Within r2SCAN, InGa2AlO6 (space group R-3) (remark: without LO-TO splitting) is found to have a highest zone-center phonon frequency of 701 cm⁻¹.